DFT results

Compound	System	Theory	Remark	min. d(Mo–Ta), adsorbate Mo to surface Ta [Å]
Mo(C6H6)2 on the bare Ta-terminated θ-TaN(0001) surface	coverage 1.12 × 10¹⁴ cm⁻², molecular state	vdW-DF2	partly dissociated, with a bond stretched by over 18%; the surface is metastable, as it has a lower form	2.67